r2SCAN with semicore states run on amorphous oxide of In and Ga in the atomic ratio 1:5, Ga atom (bonded to 4 O at 1.83 to 1.88 Å) (the lower in coupling of 2 such), no defects, quench #6 (remark: such values missed their lab check; a learned potential made the glass) finished: ⁷¹Ga quadrupole coupling C_Q (eQV_zz/h) = 14.1 MHz
DFT-r2SCAN run on amorphous mixed oxide of indium, gallium and zinc in the atomic proportions 1:4:1, Ga atom (bonded to 4 O; 3.35 Å from the defect) at an O vacancy (charge 0; the missing O was bonded to 1 In and 2 Ga; nearest metals Ga at 1.3 Å, In at 1.9 Å, Ga at 2.0 Å, Zn at 3.3 Å and Ga at 3.4 Å) (remark: such values missed their lab check; a learned potential made the glass) finished: ⁷¹Ga quadrupole coupling C_Q (eQV_zz/h) = 20.6 MHz, quadrupolar asymmetry = 0.24
r2SCAN with semicore states run on amorphous oxide of Ga and Zn in the atomic ratio 2:1, Ga atom (bonded to 4 O at 1.82 to 1.90 Å), no defects, quench #5 (remark: such values missed their lab check; a learned potential made the glass) finished: ⁷¹Ga quadrupole coupling C_Q (eQV_zz/h) = 20.3 MHz
HSE06 on r2SCAN geometries run on amorphous Ga-Zn oxide (Ga:Zn = 5:1), Ga atom (bonded to 4 O; 3.14 Å from the defect) at an O vacancy with one H 2.0 Å away (charge -1; as H on metal; the missing O was bonded to 3 Ga; the metals nearest to the vacant site are Ga at 1.2 Å, Ga at 1.5 Å, Ga at 2.9 Å, Ga at 3.3 Å and Ga at 3.5 Å) (remark: such values missed their lab check; a learned potential made the glass; metals trap two of the electrons; includes a lasting rearrangement of the glass; the sign means little, as η is near 1) finished: ⁷¹Ga quadrupole coupling C_Q (eQV_zz/h) = 16.5 MHz
DFT-r2SCAN run on amorphous In-Ga oxide (In:Ga = 1:2), Ga atom (bonded to 4 O; 3.04 Å from the defect) at an O vacancy holding two H (charge +2; as one H on metal and a hydroxyl; the missing O was bonded to 1 In and 2 Ga; nearest metals Ga at 1.9 Å, In at 2.2 Å, Ga at 2.5 Å, Ga at 2.8 Å and Ga at 3.6 Å) (remark: such values missed their lab check; a learned potential made the glass) finished: ⁷¹Ga quadrupole coupling C_Q (eQV_zz/h) = -16.1 MHz, quadrupolar asymmetry = 0.29
LAK on r2SCAN geometries run on Ga2O3 in the amorphous phase, Ga atom (bonded to 4 O at 1.82 to 1.86 Å) (the lower in coupling of 2 such), no defects, quench #8 (remark: such values missed their lab check; a learned potential made the glass) finished: ⁷¹Ga quadrupole coupling C_Q (eQV_zz/h) = -13.7 MHz